When ordered Mg0.6Zn0.4O in C2/m, monoclinic (-0.75% biaxial strain parallel to (010)) is calculated with r²SCAN (remark: without LO-TO splitting), the highest zone-center phonon frequency is 581 cm⁻¹.
We ran PBEsol on MoTi5C4Si2 in P3m1 (remark: without LO-TO splitting) and found that its highest zone-center phonon frequency is 687 cm⁻¹.
When Cd2SnO4 in Pbam (-2.4% biaxial strain in the (100) plane) is calculated with HSE06 (remark: without LO-TO splitting), the highest zone-center phonon frequency is 631 cm⁻¹.
We ran rVV10 on TiPt2S2Se4 in Cm, monoclinic (remark: without LO-TO splitting) and found that its highest zone-center phonon frequency is 375 cm⁻¹.
When HfNiZn2 in F-43m, cubic (using the HfPdZn2 cell parameters) is calculated with LDA (remark: doubtful: differences from other cells or methods may come from unequal k-meshes, smearings or other settings; without LO-TO splitting), the highest zone-center phonon frequency is 181 cm⁻¹.
When ZrGa2 in Cmcm, orthorhombic is calculated with MACE-MPA-0 (machine-learned potential) (remark: without LO-TO splitting), the highest zone-center phonon frequency is 229 cm⁻¹.
When KHCl2 in C2/c, monoclinic is calculated with r²SCAN+D3(BJ)-ATM (remark: without LO-TO splitting), the highest zone-center phonon frequency is 961 cm⁻¹.
When PtTe2 in P-3m1 (-2.4% biaxial strain in the (0001) plane) is calculated with HSE06 (remark: without LO-TO splitting), the highest zone-center phonon frequency is 186 cm⁻¹.
When Mg6SO3Se2 in P1 is calculated with r²SCAN (remark: without LO-TO splitting), the highest zone-center phonon frequency is 550 cm⁻¹.
We ran r²SCAN on ScAlRh2 in Fm-3m, cubic (remark: without LO-TO splitting) and found that its highest zone-center phonon frequency is 301 cm⁻¹.
We ran r²SCAN on RaSr2Se3 in P-3m1 (+1% biaxial strain in the (11-20) plane) (remark: without LO-TO splitting) and found that its highest zone-center phonon frequency is 176 cm⁻¹.
When W4Nb3Mo in Cm (+1.5% biaxial strain in the (001) plane) is calculated with PET-MAD-S 1.6 (machine-learned potential) (remark: without LO-TO splitting), the highest zone-center phonon frequency is 223 cm⁻¹.